## Cl on O's site in amorphous Ga-Zn oxide (Ga:Zn = 1:2), at an O site originally bonded to Ga at 1.86 Å, Ga at 1.88 Å, Zn at 1.96 Å
DD-PBE0 results
remark: a learned potential made the glass; not checked against measurements; one site in one model; includes a lasting rearrangement of the glass
energy of the oxygen vacancy filling reaction with half a molecule of Cl<sub>2</sub> (defect charge 0 unfilled and +1 filled, Fermi level at the conduction band minimum, negative if favoured): -1.32 eV
energy of the oxygen vacancy filling reaction with half a molecule of Cl<sub>2</sub> (defect charge +2 unfilled and +1 filled, Fermi level at the conduction band minimum, negative if favoured): -3.42 eV